{"formula": "bare W(110)", "case": "surface W atom (bonded to H and 10 W; level with the adsorbate-free surface's top heavy atom) beside intact adsorbed SiMe3(NHSiMe3), coverage 0.88 per nm²", "xc": "r²SCAN on r²SCAN+rVV10 geometries", "remark": "at best metastable, as a reacted form is lower", "Bader charge on W in the ground state [e]": 0.01, "QTAIM charge of W in the presence of the core hole, including the hole's charge [e]": -0.57}